Computed values

alpha-germanium, substitutional Bi dopant complexed with a substitutional C dopant, at the measured lattice, charge 0, spin 1/2, about C3v symmetry, nucleus: Ge with 4 Ge at 2.45 to 2.46 Å, 5.88 Å from the atom with the most spin, mean of 3 alike
functional: HSE
remark: the isotropic part lacks core polarization
smallest-magnitude principal value of the ⁷³Ge hyperfine tensor: -6.98 MHz
⁷³Ge principal hyperfine coupling constant of intermediate magnitude: -7.06 MHz
⁷³Ge principal hyperfine coupling constant (largest in magnitude): -8.21 MHz